{"compound": "amorphous InGaZnO_x (In/Ga/Zn molar ratio 10/1/1)", "system": "metal with a share of the trapped electrons at an O vacancy (charge 0)", "method": "LAK ΔSCF on r2SCAN geometries", "remark": "not checked against measurements; a learned potential made the glass; some sites may ionize in a larger cell; some sites include a lasting rearrangement of the glass", "average In 3d chemical shift for indium bonded to 5 O (11 sites, relative to the mean indium binding energy in the defect-free film) [eV]": -0.28}